DFT results

According to HSE06 on r2SCAN geometries, a Ga atom (neighbours O at 1.88, 1.92, 1.94 and 2.00 Å; H at 1.61 Å; nearest metal Ga at 2.99 Å; 1.61 Å from the defect) at an O vacancy holding one H (charge -1; as H on metal; the missing O was bonded to 1 In, 2 Ga and 1 Zn; nearest metals In at 1.6 Å, Ga at 2.0 Å, Ga at 2.1 Å, Zn at 2.7 Å and Ga at 3.5 Å) in non-crystalline In–Ga–Zn oxide with [In]:[Ga]:[Zn] = 2:3:1 (remark: such values missed their lab check; a learned potential made the glass; it may ionize in a larger cell; metals trap two of the electrons, and in HSE06 such forms are almost never as stable as charge +1) has a ⁷¹Ga quadrupolar coupling constant C_Q of 25.5 MHz and an EFG tensor asymmetry of 0.87. According to r2SCAN with semicore states, a Ga atom (bonded to 5 O at 1.85 to 2.03 Å) in a-Ga-Zn-O (cation ratio Ga:Zn = 2:1) (pristine, quenched model 3) (remark: such values missed their lab check; a learned potential made the glass) has a ⁷¹Ga quadrupolar coupling constant C_Q of -16.9 MHz. At the HSE06 on r2SCAN geometries level, a Ga atom (bonded to 4 O; 3.45 Å from the defect) at an O vacancy holding one H (charge +1; as H on metal; the missing O was bonded to 1 In and 2 Ga; nearest metals Ga at 1.8 Å, Ga at 1.9 Å, In at 2.4 Å, Ga at 3.2 Å and Ga at 3.5 Å) in non-crystalline In–Ga–Zn oxide with [In]:[Ga]:[Zn] = 1:4:1 (remark: such values missed their lab check; a learned potential made the glass) shows a ⁷¹Ga quadrupolar coupling constant C_Q of -14.2 MHz. According to HSE06 on r2SCAN geometries, a Ga atom (bonded to 4 O; 3.91 Å from the defect) at an O vacancy holding two H (charge +2; as one H on metal and a hydroxyl; the missing O was bonded to 1 In and 2 Ga; nearest metals Ga at 1.8 Å, Ga at 2.0 Å, In at 2.6 Å, In at 3.3 Å and In at 3.3 Å) in a-In-Ga-O (cation ratio In:Ga = 2:1) (remark: such values missed their lab check; a learned potential made the glass; includes a lasting rearrangement of the glass) has a ⁷¹Ga quadrupolar coupling constant C_Q of 21.9 MHz. According to r2SCAN with semicore states, a Ga atom (bonded to 5 O at 1.83 to 2.08 Å) in a-Ga-Zn-O (cation ratio Ga:Zn = 1:1) (pristine, quenched model 8) (remark: such values missed their lab check; a learned potential made the glass) has a ⁷¹Ga quadrupolar coupling constant C_Q of -22.8 MHz. At the r2SCAN meta-GGA level, a Ga atom (bonded to 4 O; 3.52 Å from the defect) at an O vacancy (charge +2; the missing O was bonded to 1 In, 1 Ga and 2 Zn; nearest metals Ga at 2.5 Å, In at 2.6 Å, Zn at 2.6 Å, Zn at 3.4 Å and Ga at 3.5 Å) in amorphous In-Ga-Zn oxide (In:Ga:Zn = 1:2:1) (remark: such values missed their lab check; a learned potential made the glass) shows a ⁷¹Ga quadrupolar coupling constant C_Q of -21.8 MHz and an EFG tensor asymmetry of 0.27. At the r2SCAN with semicore states level, a Ga atom (bonded to 5 O at 1.86 to 2.02 Å) in a-Ga-Zn-O (cation ratio Ga:Zn = 5:1) (pristine, quenched model 7) (remark: such values missed their lab check; a learned potential made the glass) shows a ⁷¹Ga quadrupolar coupling constant C_Q of 9.9 MHz. According to r2SCAN with semicore states, a Ga atom (bonded to 4 O at 1.82 to 1.85 Å) in amorphous Ga-Zn oxide (Ga:Zn = 1:2) (defect-free, quenched sample 4) (remark: such values missed their lab check; a learned potential made the glass) has a ⁷¹Ga quadrupolar coupling constant C_Q of 8.2 MHz. At the r2SCAN meta-GGA level, a Ga atom (bonded to 6 O; to 5 O without the defect; 3.58 Å from the defect) at an O vacancy with one H 6.8 Å away (charge +1; as H on metal; the missing O was bonded to 2 In, 1 Ga and 1 Zn; the metals nearest to the vacant site are Zn at 1.9 Å, In at 1.9 Å, Ga at 2.3 Å, In at 2.5 Å and In at 3.4 Å) in non-crystalline In–Ga–Zn oxide with [In]:[Ga]:[Zn] = 3:2:1 (remark: such values missed their lab check; a learned potential made the glass; includes a lasting rearrangement of the glass) shows a ⁷¹Ga quadrupolar coupling constant C_Q of -10.8 MHz and an EFG tensor asymmetry of 0.72. At the LAK on r2SCAN geometries level, a Ga atom (bonded to 5 O; 3.71 Å from the defect) at an O vacancy (charge 0; the missing O was bonded to 1 In and 2 Ga; nearest metals In at 1.7 Å, Ga at 1.8 Å, Ga at 2.8 Å, Ga at 3.1 Å and In at 3.3 Å) in amorphous In-Ga oxide (In:Ga = 1:2) (remark: such values missed their lab check; a learned potential made the glass; includes a lasting rearrangement of the glass) shows a ⁷¹Ga quadrupolar coupling constant C_Q of 24.9 MHz. According to r2SCAN meta-GGA, a Ga atom (bonded to 4 O; 3.33 Å from the defect) at an O vacancy holding one H (charge -1; as H on metal; the missing O was bonded to 3 Ga; nearest metals Ga at 1.6 Å, Ga at 1.9 Å, Ga at 2.1 Å, Ga at 3.2 Å and Ga at 3.4 Å) in Ga2O3 with an amorphous structure (remark: such values missed their lab check; a learned potential made the glass; metals trap two of the electrons) has a ⁷¹Ga quadrupolar coupling constant C_Q of 33.5 MHz and an EFG tensor asymmetry of 0.60. According to r2SCAN meta-GGA, a Ga atom (bonded to 4 O; to 5 O without the defect; 2.19 Å from the defect) at an O vacancy with one H 4.1 Å away (charge +1; as H on metal; the missing O was bonded to 3 Ga; the metals nearest to the vacant site are Ga at 2.2 Å, Ga at 2.6 Å, Ga at 2.9 Å, Ga at 3.1 Å and Ga at 3.1 Å) in a-In-Ga-O (cation ratio In:Ga = 1:5) (remark: such values missed their lab check; a learned potential made the glass) has a ⁷¹Ga quadrupolar coupling constant C_Q of -16.0 MHz and an EFG tensor asymmetry of 0.41. According to HSE06 on r2SCAN geometries, a Ga atom (bonded to 5 O; 3.63 Å from the defect) at an O vacancy holding one H (charge +1; as H on metal; the missing O was bonded to 1 In and 2 Zn; nearest metals Zn at 1.8 Å, In at 2.0 Å, Zn at 2.6 Å, Zn at 3.4 Å and Zn at 3.4 Å) in non-crystalline In–Ga–Zn oxide with [In]:[Ga]:[Zn] = 2:1:3 (remark: such values missed their lab check; a learned potential made the glass) has a ⁷¹Ga quadrupolar coupling constant C_Q of 16.2 MHz. At the LAK on r2SCAN geometries level, a Ga atom (with a share of the trapped electrons; neighbours O at 1.88, 1.95 and 1.99 Å; nearest metal Ga at 2.55 Å; 1.69 Å from the defect) at an O vacancy (charge 0; the missing O was bonded to 1 In and 2 Ga; nearest metals Ga at 1.5 Å, Ga at 1.7 Å, In at 2.3 Å, In at 3.5 Å and In at 3.6 Å) in a-In-Ga-O (cation ratio In:Ga = 1:1) (remark: such values missed their lab check; a learned potential made the glass) shows a ⁷¹Ga quadrupolar coupling constant C_Q of -20.8 MHz and an EFG tensor asymmetry of 0.23. At the LAK on r2SCAN geometries level, a Ga atom (bonded to 4 O; 3.94 Å from the defect) at an O vacancy with one H 2.3 Å away (charge -1; as H on metal; the missing O was bonded to 3 In and 1 Ga; the metals nearest to the vacant site are In at 1.9 Å, In at 1.9 Å, Ga at 2.1 Å, In at 2.6 Å and Ga at 3.6 Å) in InGaZnO4 with an amorphous structure (remark: such values missed their lab check; a learned potential made the glass; it may ionize in a larger cell; metals trap two of the electrons, and in HSE06 such forms are almost never as stable as charge +1) shows a ⁷¹Ga quadrupolar coupling constant C_Q of -15.7 MHz. At the LAK on r2SCAN geometries level, a Ga atom (bonded to 4 O at 1.82 to 1.90 Å) in non-crystalline In–Ga–Zn oxide with [In]:[Ga]:[Zn] = 1:3:6 (pristine, quenched model 8) (remark: such values missed their lab check; a learned potential made the glass) shows a ⁷¹Ga quadrupolar coupling constant C_Q of 10.7 MHz.